Calculations on NaTaS3 [Amm2] with PET-OMat-S (machine-learned potential) yield a lowest zone-centre optic mode frequency (negative when imaginary) of -54.90 cm-1.
With PET-OMat-S (machine-learned potential), we obtain for In2GaAs3 [I-4m2] (ε_biax = -1.2% in the (001) plane) a lowest zone-centre optic mode frequency (negative when imaginary) of 49.19 cm-1.
Calculations on wolframite-type ScTaO4 [P2/c] (-1.5% biaxial strain in the (001) plane) with GGA-PBEsol yield a lowest zone-centre optic mode frequency (negative when imaginary) of 113.8 cm-1.
With PET-OMat-S+D3(BJ) (machine-learned potential), we obtain for ordered AsSbS1.5Te1.5 [Cm] a lowest zone-centre optic mode frequency (negative when imaginary) of -78.50 cm-1.
Calculations on Pd5PbGa [R3m] with SevenNet-l3i5 (machine-learned potential) yield a lowest zone-centre optic mode frequency (negative when imaginary) of 46.85 cm-1.
With DFT-LDA, we obtain for ordered InP0.5As0.5 [P-4m2] (uniaxial strain ∥ [001]: +2.25%, transverse dimensions constant) a lowest zone-centre optic mode frequency (negative when imaginary) of 60.07 cm-1.
With GGA-PBEsol, we obtain for PbSnSeTe [R3m] (pressurized to 3 GPa) a lowest zone-centre optic mode frequency (negative when imaginary) of 65.65 cm-1.
Calculations on Ge3Si5 [Amm2] (+2% biaxial strain in the (100) plane) with GFN1-xTB (tight binding) yield a lowest zone-centre optic mode frequency (negative when imaginary) of 69.83 cm-1.